1. Pd$_2$PtTi in P4/mmm: EAM (force field) average volume per atom 15.5 Å3/atom
2. SnK$_2$RbSb$_3$(010) surface in Cm, film 6.5 angstroms in thickness: HSE06 (remark: doubtful: it includes the strain energy of another functional's geometry) surface energy 0.30 J m-2
3. Al$_5$CuTi in R3m: PBEsol electronic density of states near the Fermi level (within about 0.4 eV) 0.576 states/eV per atom
4. Co$_4$Rh in I4/mmm: PBEsol C$_{13}$ 202.8 GPa, C$_{33}$ 302.6 GPa, C$_{44}$ 167.8 GPa, largest atomic spin magnetic moment 1.706 μ_B, ν$_H$ 0.295, v$_L$ (polycrystal) 6.224 km/s
5. 1T-vanadium diselenide, Se-site Sn, sublattice concentration 1/18: LDA electronic density of states near the Fermi level (within about 0.4 eV) 0.716 states/eV per atom, DOS spin polarization near E$_F$ 7.51 %, net magnetic moment of the simulation cell (spin only) 4.476 μ_B, largest atomic spin magnetic moment 1.326 μ_B
6. MoSi2-type PdTi$_2$, Ti-site In, sublattice concentration 1/18: PBEsol substitution energy E$_{sub}$ 0.26 eV
7. NiScMg in P31m: HSE12 electronic density of states near the Fermi level (within about 0.4 eV) 0.566 states/eV per atom
8. GaIn$_2$Mg$_7$ in P3m1, neutral In vacancy defect (8-fold site), 40 atoms per supercell, pure elements as reference: SOGGA ΔE$_f$ 1.04 eV